First-principles data

At the DFT-HSE06 level, a pair made of C substituting for O and La substituting for Hf (C_O–La_Hf) in monoclinic hafnia (P21/c) (O site with 3 Hf ligands, mean bond length 2.08 Å, net spin moment 2 μB when the charge is +1 and 1 μB when it is 0, metastable geometry at charge 0) (remark: it has rearranged away from the named sites; one charge is never the lowest (negative U)) shows a mass-weighted lattice relaxation ΔQ between the +1 and 0 charge states of 3.41 amu^½ Å and a largest single-atom relaxation between charge states +1 and 0 of 0.17 Å.

According to r2SCAN+rVV10, the reaction Si-O + H2 → Si-H + H-O of one molecule with one Si-O bond in Al2SiO5 in the amorphous state (at the top of the reaction barrier for one typical 1.61 Å bond, first shell of attacked Si: 4 O, of departing O: 2 Si, starting angle at O 144°) (remark: a learned potential made the glass; other bonds change too) has a ν_imag (rest of the glass frozen) of 1054 cm-1, a Si–O distance for the scissile bond (attacked to departing atom) of 1.80 Å, a separation between the Si under attack and the incoming molecule's attacking H of 1.62 Å, a distance d(H–H) between the molecule's attacking atom and the atom being transferred of 1.11 Å and a separation between the departing oxygen and the hydrogen being transferred of 1.14 Å.

At the r2SCAN with HSE06 band edges + a hydrogenic model with r2SCAN's band mass level, Ag in an interstitial position (Ag_i) in cubic boron arsenide (F-43m) (remark: a lower state may be missing; less sure for a partly filled d or f shell) shows a (0/+1) defect level above the top of the valence band of 1.78 eV and a (0/+1) defect level below the bottom of the conduction band of 0.05 eV.

According to ωB97M-V/SMD//B3LYP-D4, the aqueous cleavage of the In-As bond of In(OH)2(H2O)-AsH2 (a cluster model of InAs) by OH⁻ (4 further explicit waters, etchant at 1 mol/L, hydrolysis) (remark: this method missed its lab check; the metal has fewer neighbors than in many solids, so may react far more easily than its film; the metal may hold too few waters; ωB97M-V's barriers on metals are below measured ones) has a ΔG‡ at 25 °C (maximum rise in G from the reactants or any prior minimum) of 109.1 kJ mol⁻¹ and a log₁₀(k_TST/s⁻¹) per bond (25 °C, [etchant] = 1 M) of -6.3.

According to LAK on r2SCAN geometries, an O atom (bonded to 3 Ga at 1.83 to 1.91 Å) in amorphous Ga-Zn-O with Ga:Zn = 2:1 (sample 7, generated by quenching, no defect introduced) (remark: such values missed their lab check; a learned potential made the glass) has a ¹⁷O quadrupole coupling C_Q (eQV_zz/h) of 5.39 MHz.

According to DFT-r2SCAN, a pair made of N substituting for As and Zn substituting for Ga (N_As–Zn_Ga) in cubic gallium(III) arsenide (q = -1) (remark: such values missed their lab check; one k-point can split like atoms by about 0.3 eV) has an As 3d binding-energy shift from the defect-free crystal in the initial-state approximation (average of 3 atoms 3.2 Å from the defect center) of -0.53 eV, an As 3d binding-energy shift from the defect-free crystal in the initial-state approximation (average of 5 atoms 4.0 Å from the defect center) of -0.21 eV and an As 3d binding-energy shift from the defect-free crystal in the initial-state approximation (average of 3 atoms 4.7 Å from the defect center) of -0.20 eV.

According to LC-ωPBE-D3(BJ)/SMD//B3LYP-D4 with no outer waters, the aqueous conversion of [Ba(H2O)9]²⁺ (tricapped trigonal prismatic, singlet) to [Ba(H2O)7]²⁺ (capped trigonal prismatic, singlet) (stoichiometry completed with H₂O(l)) (remark: not checked against measurements) has a Gibbs energy change under standard-state conditions at 25 °C of -4.9 kJ mol⁻¹.

At the r2SCAN+rVV10 level, the reaction O-H* + V(NMe2)4 → O-V(NMe2)3* + HNMe2 (first ligand exchange) on α-cristobalite SiO2(101) with 4.9 single silanols per nm² (1.63 nm² cell) shows a length of the newly formed V-O bond in the product of 1.86 Å.

According to DFT-r2SCAN, the recoil ejection of TiCl3 from the surface of bare TiN(100) + 16.8 Cl/nm² (center-of-mass impulse on TiCl3 along the outward normal, with its Ti atom 1.69 Å below the highest atom and 3 Ti-Cl bonds to the substrate, cell area 0.71 nm², T = 0 K) has a mean Ti–Cl anchoring bond length, pre-kick of 2.57 Å, an average intra-group Ti-Cl bond length before the kick of 2.19 Å, a total Bader charge of the group before recoil of 0.60 e, a net Bader charge of the kicked titanium atom prior to recoil of 1.98 e and a pre-recoil average Bader net charge of the chlorine atoms bonded to it of -0.59 e.

At the PBE0-D3(BJ)/SMD//B3LYP-D4 level, the breaking of the Si-N bond by F⁻(aq) in silicon nitride modeled as the cluster Si(NH2)2(OH)-NH2 (3 extra explicit H2O, [etchant] = 1 M, associative pathway) (remark: this method missed its lab check) shows a ΔG(separated reactants → adduct IM3) at 25 °C of 32.3 kJ mol⁻¹.

According to harmonic transition-state theory on optB88-vdW//rev-vdW-DF2, the reaction CH* → C* + H* on Ir(100) (remark: the same calculation in rev-vdW-DF2 missed its lab check on barriers) has a decadic logarithm of the forward rate coefficient in s⁻¹ at 200 °C of 2.9, a decadic logarithm of the forward rate coefficient in s⁻¹ at 300 °C of 4.8, a decadic logarithm of the forward rate coefficient in s⁻¹ at 400 °C of 6.1 and a log10 of the reverse rate constant in s⁻¹ at 300 °C, per site at unit coverages of 4.9.

At the DFT-r2SCAN level, an O atom (bonded to 4 In; 3.37 Å from the defect) (the lower in shift of 2 such) at an O vacancy (charge +2; the missing O was bonded to 2 In and 1 Zn; nearest metals In at 2.4 Å, Zn at 2.5 Å, In at 2.6 Å, In at 3.3 Å and In at 3.6 Å) in amorphous InGaZnO_x (In/Ga/Zn molar ratio 10/1/1) (remark: not checked against measurements; a learned potential made the glass; the structure isn't a minimum in HSE06; includes a lasting rearrangement of the glass; without the cell's charged background, about 0.2 eV higher per unit of positive charge; with the core hole its sign may differ) shows an O 1s XPS binding energy shift (initial-state approximation) referenced to the mean of all O sites in the defect-free film of 0.04 eV and a change in the atom's initial-state O 1s binding energy on introducing the defect of 0.03 eV.

At the HSE06-D3//r2SCAN+rVV10 level, W(NtBu)2(NMe2)2 adsorbed on bare GaN(10-10) (coverage 0.55 per nm², intact) (remark: not checked against measurements) shows a ΔE_ads (negative means binding) of -4.49 eV.

According to HSE06 on r2SCAN geometries, an In atom (neighbours O at 2.04, 2.08, 2.14, 2.20 and 2.27 Å; nearest metal Zn at 3.19 Å; 5.29 Å from the defect) at an O vacancy (charge +1; the missing O was bonded to 2 In and 2 Zn; nearest metals Zn at 2.1 Å, In at 2.1 Å, Zn at 2.2 Å, In at 2.3 Å and Ga at 3.7 Å) in amorphous InGaZnO_x (In/Ga/Zn molar ratio 5/1/6) (remark: not checked against measurements; a learned potential made the glass; the structure isn't a minimum in HSE06; it may ionize in a larger cell; this method's Ga and In couplings were 30 to 70% too small in two measured radicals; the isotropic part lacks core polarization; this form is never the stable one in HSE06) has an isotropic hyperfine parameter a for In-115 of 85.0 MHz, a smallest-magnitude eigenvalue of the In-115 hyperfine matrix of 84.0 MHz, a principal hyperfine parameter Aii of ¹¹⁵In (second largest in magnitude) of 84.0 MHz and an A_max(¹¹⁵In) (hyperfine principal value of largest magnitude) of 88.0 MHz.

At the r2SCAN+rVV10//rev-vdW-DF2 level, SiH2CH3 on Ni/Si-terminated NiSi(111) with 1.9 Me-amd nm⁻² preadsorbed (1.54 nm² cell, Me-amd: N,N'-dimethylacetamidinate) (remark: the same calculation in rev-vdW-DF2 missed its lab check on clean surfaces; the layer rearranges into a higher form than its reference, and a lower one may exist; the search may have missed a lower arrangement of the layer) shows an E_form (ref. CH4(g), SiH4(g), H2(g)) of -0.49 eV.

According to r2SCAN ΔSCF on r2SCAN+rVV10 geometries, a C atom (bonded to 2 H, N and C) of intact adsorbed EtNH2 on bare Si(100), with buckled dimers (p(2×2)) (coverage 0.85 per nm²) has a C 1s core-level binding energy (CLBE, from the surface's pre-adsorption vacuum level, aligned to one measured peak) of 291.69 eV.

At the DFT-r2SCAN level, an O atom (bonded to 3 Ga; 2.74 Å from the defect) at an O vacancy holding one H (charge -1; as H on metal; the missing O was bonded to 2 Ga and 1 Zn; nearest metals Zn at 1.6 Å, Ga at 1.7 Å, Ga at 1.9 Å, Ga at 3.2 Å and Ga at 3.2 Å) in amorphous InGaZnO_x (In/Ga/Zn molar ratio 1/4/1) (remark: not checked against measurements; a learned potential made the glass; metals trap two of the electrons, and in HSE06 such forms are almost never as stable as charge +1; without the cell's charged background, about 0.2 eV higher per unit of positive charge; with the core hole its sign may differ) shows an O 1s XPS binding energy shift (initial-state approximation) referenced to the mean of all O sites in the defect-free film of 0.36 eV and a change in the atom's initial-state O 1s binding energy on introducing the defect of -0.22 eV.

According to rev-vdW-DF2 on r2SCAN+rVV10 geometries, the reaction Se-Se + HBr → Se-Br + H-Se of one molecule with one Se-Se bond in GeSe2 in the amorphous state (minimum over the sampled bonds of this type) (remark: the same calculation in r2SCAN+rVV10 missed its lab check on reaction energies; a learned potential made the glass) has a net reaction energy E_rxn (reference: molecule in vacuum and empty glass matrix, negative values favorable) of -0.18 eV.

At the DFT-r2SCAN level, interstitial Cl in amorphous In-Ga-Zn oxide (In:Ga:Zn = 1:3:6) (charge -1, as a chloride ion, with Cl bonded to In at 2.55 Å, Zn at 2.58 Å, Zn at 2.64 Å) (remark: a learned potential made the glass) shows a wavenumber of the highest harmonic normal mode of the defect in a frozen host of 245 cm-1 and a QTAIM charge of that Cl atom of -0.68 e.

According to DFT-r2SCAN, an O atom (neighbours Zn at 2.07 Å (which has 4 O), In at 2.11 Å (4 O), In at 2.12 Å (4 O), Zn at 2.23 Å (4 O); 2.32 Å from the defect) at an O vacancy (charge +2; the missing O was bonded to 3 In and 1 Zn; nearest metals In at 2.3 Å, In at 2.4 Å, In at 2.7 Å, Zn at 2.8 Å and Zn at 3.2 Å) in amorphous In-Zn-O with In:Zn = 1:5 (remark: such values missed their lab check; a learned potential made the glass) has a ¹⁷O quadrupole coupling C_Q (eQV_zz/h) of 4.62 MHz and an electric field gradient asymmetry parameter of 0.27.

According to LAK on r2SCAN geometries, a Zn atom (bonded to 4 O; 3.74 Å from the defect) at an O vacancy (charge +2; the missing O was bonded to 1 In and 2 Zn; nearest metals Zn at 2.0 Å, In at 2.1 Å, Zn at 2.4 Å, Zn at 3.4 Å and Zn at 3.4 Å) in amorphous In-Zn-O with In:Zn = 1:1 (remark: such values missed their lab check; a learned potential made the glass; includes a lasting rearrangement of the glass) has a ⁶⁷Zn quadrupolar coupling constant C_Q of 24.2 MHz.

At the DFT-r2SCAN level, dissolved Ni in Pd2Si (P-62m) (rich limits set by the pure elements or spontaneous vacancies, ignoring other compounds) (remark: this method missed its lab check) shows an equilibrium Ea for Pd-vacancy-assisted diffusion from the ground-state site, Pd-rich of 3.07 eV and a Q (V_Pd mechanism, equilibrium, Si-rich, from the most stable site) of 1.62 eV.

At the DFT-HSE06 level, Er on Si's site in HfSiO4 (I41/amd) (remark: the carriers may be the host's own; a charge may not be stable; the host's gap may be too narrow; not checked against measurements; 4f levels left out) shows a (+2/+3) defect level above the top of the valence band of 0.39 eV and a (+2/+3) defect level below the bottom of the conduction band of 6.86 eV.

According to LAK ΔSCF on r2SCAN geometries, an In atom (neighbours O at 2.11, 2.14, 2.20, 2.21 and 2.39 Å; H at 1.85 Å; nearest metal Ga at 3.23 Å; 1.85 Å from the defect) at an O vacancy holding two H (charge 0; as two H on metals; the missing O was bonded to 3 In and 1 Ga; nearest metals Ga at 2.1 Å, In at 2.2 Å, In at 2.2 Å, In at 2.3 Å and In at 3.6 Å) in amorphous In-Ga oxide (In:Ga = 3:1) (remark: not checked against measurements; a learned potential made the glass) has an EB(In 3d) − ⟨EB(In 3d, defect-free film)⟩ of -0.36 eV.